Calculated properties

Q: What does HSE06 give for the N(O) defect in monoclinic IGZO (InGaZnO₄) in No. 10 (Ga and Zn ordered in rows, charge +1, spin 1, on the O site with 2 Ga and 2 Zn at a mean 1.99 Å, about Cs symmetry, nucleus: In with 6 O at 2.14 to 2.21 Å, 4.59 Å from the atom with the most spin, mean of 2 alike) (remark: this charge is never the stable one; the isotropic part lacks core polarization)?
A: The principal ¹¹⁵In hyperfine coupling constant of smallest magnitude is -11.0 MHz, the principal ¹¹⁵In hyperfine coupling constant of intermediate magnitude is -12.8 MHz and the largest-magnitude principal component of the indium-115 hyperfine interaction is -12.9 MHz.

Q: What does HSE06 give for Zn on In's site next to interstitial H in bixbyite In2O3 in Ia-3 (charge +1, spin 1/2, on the In site with 6 O at a mean 2.19 Å, about C1 symmetry, nucleus: In with 6 O at 2.12 to 2.27 Å, 2.27 Å from the atom with the most spin) (remark: the isotropic part lacks core polarization)?
A: The principal ¹¹⁵In hyperfine coupling constant of smallest magnitude is -48.0 MHz, the principal ¹¹⁵In hyperfine coupling constant of intermediate magnitude is -50.0 MHz and the largest-magnitude principal component of the indium-115 hyperfine interaction is -55.4 MHz.